Calculated properties

Task: estimate the r2SCAN result for BaPd2SbP (I4/mmm).
Answer: bulk modulus B 77 GPa

Q: What does r2SCAN+U give for CaV2O4 (Fddd)?
A: The theoretical energy band gap is 1.2 eV.
As measured, CaV2O4 (calcium ferrite type, Pnma) has an optical gap of 0.07 eV (polycrystal, onset of interband conductivity, optical conductivity).